1. 6H-silicon carbide in P63mc, No. 186: PBE energy relative to the Cm structure -583.4 meV/atom
2. ordered Mg0.5Zn0.5O in R-3m, No. 166: rigid-ion Morse (force field) energy relative to the Cm structure -94.97 meV/atom